First-principles data

According to RPBE, the (0001) surface of In6Sn7 (R-3m) has a work function of 3.67 eV.
At the r2SCAN level, a (21-37)-oriented Co3Ru4 surface (R-3m) shows a work function of 4.63 eV.